DFT results

We ran LDA on Ni2Pd2Co3Mn (P-4m2) and found that its elastic stiffness constant C13 is 175.7 GPa, its elastic stiffness constant C33 is 288.3 GPa, its elastic stiffness constant C44 is 137.8 GPa, its maximum local spin moment is 3.168 μ_B, its E_MAE (easy axis > 0) is 0.027 meV/atom and its magnetocrystalline anisotropy energy density (positive for an easy axis) is 0.372 MJ/m³.
When ZnCu2SiS2Te2 (C2) is calculated with rSCAN (remark: doubtful: it includes the strain energy of another functional's geometry), the E_f is -0.42 eV atom⁻¹.
We ran PBEsol+SOC on Al2Ag6Ni3Ir (P3m1) and found that its mean density of states in a window of roughly ±0.4 eV centred on EF is 0.630 states/eV per atom.
We ran r²SCAN on AlPt2Pd2 (I4/mmm) and found that its average volume per atom is 14.7 A^3/atom.
We ran r²SCAN on Ni2Sc7Te2 (Imm2) ([100] axis strained uniaxially by +1.5%) and found that its longest Ni bond length in the first coordination shell is 3.015 Å and its average lateral strain is -0.470 %.
We ran r²SCAN on CoGdGe3 (Pmn21) and found that its bulk modulus is 101 GPa.
When selenium dioxide (SeO2) (Pmc21) ((100)-plane biaxial strain: +0.75%) is calculated with HSE06+D3, the absorption edge at α = 10 μm⁻¹ is 5.688 eV, the 589 nm reflectivity is 9.678 %, the refractive index at 589 nm is 1.903, the extinction coefficient k at 589 nm is 0.000, the refractive index at 193 nm is 2.379 and the extinction coefficient k at 193 nm is 0.889. Measurements on unstrained SeO2 (P42/mbc) find a refractive index of 1.76 (at 589 nm).
When ErOF (R-3m) is calculated with rVV10, the ρ is 8.414 g/cm3, the average nearest-neighbor distance ⟨dNN⟩ is 2.328 Å, the lattice parameter a is 3.817 Å, the unit-cell parameter c is 18.98 Å and the average Er-site bond length (8 nearest neighbors) is 2.357 Å. As measured, it has a = 3.782, c = 18.81 Å (rhombohedral, hexagonal axes). As measured, ErOF (phase not stated) has a density of 8.65 g/cm³.
When Sr3AsClBr2 (P4/mmm) (-1% biaxial strain in the (001) plane) is calculated with r²SCAN, the average volume per atom is 33.5 A^3/atom.
We ran TASK on Ca3SO6 (R-3) (remark: doubtful) and found that its hole eff. mass (directional harmonic avg.) is 2.644 m₀.
When AlPd3 (P63/mmc) is calculated with OFR2, the mean density of states in a window of roughly ±0.2 eV centred on EF is 0.819 states/eV per atom.
When cubic TiSnO3 (Pm-3m) (Pm-3m starting model) is calculated with PBEsol, the min. optical phonon freq. at Γ (imag. as negative) is -187.4 1/cm and the optical anisotropy Δn (ne − no) is 0.000.
We ran HSE06+D3 on Sr2SI2 (R-3m) and found that its average volume per atom is 37.5 A^3/atom.
We ran r²SCAN on Nb2Ti (Cmcm) ((100)-plane biaxial strain: +1%) and found that its computed bandgap energy is 0.00 eV.
When RhIrMnHf (F-43m) is calculated with LAK, the mean density of states in a window of roughly ±0.2 eV centred on EF is 0.212 states/eV per atom, the mean magnitude of the group velocity on the Fermi surface is 5.033 10⁵ m/s, the spin polarization near EF is 85.96 % and the maximum local spin moment is 4.062 μ_B.
We ran r²SCAN on Al4GaY2Si (Amm2) (+1.5% biaxial (001) strain at constant perpendicular cell length) (remark: doubtful) and found that its elastic strain energy is 4.278 meV/atom.
We ran r2SCAN+D3(BJ) on TaRe3S5Te3 (P3m1) and found that its mean density of states in a window of roughly ±0.4 eV centred on EF is 0.692 states/eV per atom.
We ran HSE06 on Cd2Cu2Ba2O5 (C2/m) and found that its bulk modulus is 76 GPa.
When KInCl3 (R-3) is calculated with r²SCAN, the E_f is -1.65 eV atom⁻¹.
When WTaC2 (Imm2) is calculated with PBEsol, the E_f is -0.24 eV atom⁻¹.
We ran LMBJ on barium platinate (BaPtO3) (Cmcm) (remark: doubtful) and found that its CBM effective mass is 2.24 m₀.
We ran M06-2X on AlSiSb (P3m1) ((11-20)-plane biaxial strain: +1.5%) and found that its computed lowest direct bandgap is 2.358 eV.
When orthorhombic zinc germanium nitride ([001] axis strained by +2%, remaining dimensions unchanged) is calculated with mBJ, the hole eff. mass (directional harmonic avg.) is 0.723 m₀.
We ran HSE06 on Ba5AuZn4 (P4/mmm) (-1.5% uniaxial strain along [100]) and found that its average volume per atom is 34.3 A^3/atom.
When hexagonal niobium diboride is calculated with PBEsol, the 589 nm reflectivity is 69.06 %, the refractive index at 589 nm is 2.024, the extinction coefficient k at 589 nm is 4.126, the refractive index at 193 nm is 2.457 and the extinction coefficient k at 193 nm is 2.046.
We ran HSE06+BSE on cubic CaSiO3 perovskite (Pm-3m) (at 9 GPa) and found that its real part of the complex refractive index at 589 nm with excitonic effects is 1.940. In the lab, CaSiO3 (wollastonite, P-1) at ambient pressure shows a refractive index of 1.632 (at 589 nm, single listed value).
We ran r²SCAN on Lu6Se5 (C2/m) and found that its minimum first-shell distance around Lu is 2.780 Å and its longest Lu bond length in the first coordination shell is 2.912 Å.
We ran HSE06 on molybdenum diphosphide (MoP2) (Cmc21) ([100] axis strained by +1.5%, remaining dimensions unchanged) and found that its mean density of states in a window of roughly ±0.2 eV centred on EF is 0.125 states/eV per atom, its elastic strain energy is 3.525 meV/atom and its uniaxial tensile stress (negative in compression) is 5.068 GPa.
When Cu4Ag5Ge2Sb (P3m1) (at the lattice parameters of Ni5Cu4Ge2Sb) is calculated with r²SCAN, the mean density of states in a window of roughly ±0.4 eV centred on EF is 0.227 states/eV per atom.
When InNi4Pd (P-6m2) is calculated with PBEsol, the lattice parameter a is 4.195 Å, the unit-cell parameter c is 5.024 Å, the ρ is 9.890 g/cm3 and the average nearest-neighbor distance ⟨dNN⟩ is 2.423 Å.
When CoPO (P213) is calculated with r²SCAN, the bulk modulus is 182 GPa.
When BiMnLiO (Pmma) is calculated with WC, the total magnetic moment per atom is 0.00 μ_B/atom.